First-principles data

- tetragonal Bi$_{5}$PdBa$_{2}$ in I4mm, #107: r2SCAN+rVV10 absorption cross section per unit volume of a small sphere in water from 400 to 700 nm 22 μm²/μm³, absorption cross section per unit volume of a small sphere in water from 700 to 1350 nm 5.3 μm²/μm³
- SmNi2As2 (samarium nickel arsenide) in I4/mmm: r2SCAN meta-GGA absorption cross section per unit volume of a small sphere in water from 400 to 700 nm 20 μm²/μm³, absorption cross section per unit volume of a small sphere in water from 700 to 1350 nm 5.7 μm²/μm³
- tetragonal PtPdBaSb$_{2}$ in I4/mmm, #139: r2SCAN+rVV10 absorption cross section per unit volume of a small sphere in water from 400 to 700 nm 21 μm²/μm³, absorption cross section per unit volume of a small sphere in water from 700 to 1350 nm 8.6 μm²/μm³
- orthorhombic Al$_{2}$GaIr$_{2}$NiTi$_{3}$ in Amm2, #38: r2SCAN meta-GGA absorption cross section per unit volume of a small sphere in water from 400 to 700 nm 10 μm²/μm³, absorption cross section per unit volume of a small sphere in water from 700 to 1350 nm 2.6 μm²/μm³